## Mn5 Si1 (Cmmm)
r2SCAN results
electronic DOS at the Fermi energy: 0.51 per eV per atom

## As5 Rh6 Sr3 (Pmmn)
r2SCAN results
electronic DOS at the Fermi energy: 0.41 per eV per atom

## Hf2 P1 Sn1 (P6_3/mmc)
r2SCAN results
electronic DOS at the Fermi energy: 0.71 per eV per atom

## C12 La21 Mn8 Sb7 (Fm-3m)
r2SCAN results
electronic DOS at the Fermi energy: 0.50 per eV per atom

## Ag11 Sr3 (Immm)
r2SCAN results
electronic DOS at the Fermi energy: 0.30 per eV per atom

## La1 Ru1 (Pnma)
r2SCAN results
electronic DOS at the Fermi energy: 0.52 per eV per atom

## Mn1 N1 (P6_3/mmc)
r2SCAN results
electronic DOS at the Fermi energy: 0.38 per eV per atom

## Ag2 Au1 Zn3 (Fmmm)
r2SCAN results
electronic DOS at the Fermi energy: 0.22 per eV per atom